Q: What does EAM (force field) give for PdPtTi<sub>2</sub> (space group P4/mmm) (remark: without LO-TO splitting)?
A: The highest zone-center phonon is 273 cm-1.

Task: estimate the DFT-PBEsol result for SiGe3 (space group R3m) (+3% biaxial strain in the (0001) plane, other dimensions held) (remark: without LO-TO splitting).
Answer: highest zone-center phonon 374 cm-1

Task: estimate the hybrid DFT (HSE06) result for CaCu2Sn2 (space group C2/m) (-1.5% uniaxial strain along [001], other dimensions held) (remark: without LO-TO splitting).
Answer: highest zone-center phonon 223 cm-1

Task: estimate the DFT (r2SCAN) result for Heusler-type Mn<sub>3</sub>Si (-3.6% uniaxial strain along [001], other dimensions held) (remark: doubtful; without LO-TO splitting).
Answer: highest zone-center phonon 407 cm-1

Q: What does DFT-PBEsol give for Ba<sub>3</sub>Lu<sub>2</sub>O<sub>7</sub> (space group I4/mmm) (-1% biaxial strain in the (110) plane) (remark: without LO-TO splitting)?
A: The highest zone-center phonon is 565 cm-1.

Task: estimate the PET-OMat-S (machine-learned potential) result for AgLa<sub>3</sub> (space group P4/mmm) (remark: without LO-TO splitting).
Answer: highest zone-center phonon 89 cm-1

Q: What does DFT (r2SCAN) give for Ag<sub>2</sub>BeGeS<sub>4</sub> (space group I-4) (+3.38% shear strain between [110] and [001]) (remark: without LO-TO splitting)?
A: The highest zone-center phonon is 518 cm-1.

Q: What does PET-OMat-S (machine-learned potential) give for Ba<sub>2</sub>CoCu<sub>2</sub>O<sub>2</sub>S<sub>2</sub> (space group I4/mmm) (at 9 GPa) (remark: doubtful: it relaxed to a cell whose proportions differ from the given one's by over 8%; without LO-TO splitting)?
A: The highest zone-center phonon is 498 cm-1.